Simulation summary

Q: What does BLYP give for MgPtCuGa (space group F4̄3m) (remark: without LO-TO splitting)?
A: The highest zone-center phonon frequency is 273 cm-1.